Simulation summary

Sc3MgRu2 (space group P4/mmm) by r2SCAN -> maximum ρλ over the transport axes 12.8 ×10⁻¹⁶ Ω m²
RuH₂Cl₆ (space group C2/c) by r2SCAN+rVV10 shifted to the HSE06 gap -> static index of refraction (electronic only) 2.23, high-frequency relative permittivity 4.96, refractive index at a wavelength of 589 nm 1.77, optical birefringence (λ → ∞) 0.538, Δn(589 nm) 1.181, direct-transition absorption onset at α = 1 × 10⁴ cm⁻¹ 1.48 eV